## TiTaIrPt [I-4m2]
r²SCAN results
compression modulus: 251 GPa

## Nb2V3P2 [C2/m]
r²SCAN results
compression modulus: 215 GPa

## Ca2GePt2 [C2/c]
r²SCAN results
compression modulus: 85 GPa

## FePt3Sb8 [P2/m]
r²SCAN results
compression modulus: 102 GPa

## Ir2SiZn [P4/mmm]
r²SCAN results
compression modulus: 238 GPa

## Mn3PdS6 [R-3]
r²SCAN results
compression modulus: 58 GPa

## Cs2F4Mg [I4/mmm]
r²SCAN results
compression modulus: 38 GPa

## InTeZr [I4/mmm]
r²SCAN results
compression modulus: 85 GPa